r2SCAN meta-GGA run on full-Heusler InMnCu2 finished: dNN(Cu–In) = 2.67 Å, dNN(Cu–Mn) = 2.67 Å
r2SCAN meta-GGA run on Ga2AgNb (P4/mmm) finished: bare Drude plasma energy = 4.96 eV, minimum Drude plasma frequency over polarization directions = 4.82 eV, lowest-energy plasmon = 15.20 eV, solar absorptance of an opaque sample = 49 %, VLT (10 nm film) = 27 %, spectral extent of optical hyperbolicity = 0.00 eV
r2SCAN meta-GGA run on PtRuGd2 (P4/mmm) finished: platinum 5d occupation number per atom = 9.0, occupied Pt 5d band center relative to the Fermi level = -3.38 eV
r2SCAN+rVV10 run on C4H6N6O3 (C2/c) finished: band gap pressure coefficient = 20.0 meV/GPa, theoretical volume deformation potential of the band gap aV = -0.30 eV, theoretical volume deformation potential of the minimum direct band gap = -0.28 eV, bulk modulus of elasticity = 14.9 GPa
r2SCAN meta-GGA run on Ni9Zr2Ca (R-3m) finished: shortest Ni–Ni distance = 2.40 Å, dNN(Zr–Ni) = 2.75 Å, dNN(Ca–Ni) = 2.81 Å
r2SCAN meta-GGA run on Sc6As2S (C2/m) finished: zz component of the As electric-field-gradient tensor in its principal axis system = -5.55 ×10²¹ V/m², As quadrupolar asymmetry parameter ηQ = 0.39, magnitude of CQ(As) = 41.7 MHz, highest pure quadrupole resonance frequency of arsenic = 21.4 MHz, zz component of the S electric-field-gradient tensor in its principal axis system = -1.74 ×10²¹ V/m², S quadrupolar asymmetry parameter ηQ = 0.49
r2SCAN meta-GGA run on MgRhCuAg (F-43m) finished: plasma frequency ωp = 5.23 eV, root-mean-square Fermi velocity = 8.26 ×10⁵ m/s, bulk resistivity × electron mean free path = 15.1 ×10⁻¹⁶ Ω m²
r2SCAN meta-GGA run on Co2SrSi2 (Fddd) finished: fractional change in magnetic moment per fractional change in volume = 4.74, bulk modulus of elasticity = 95.7 GPa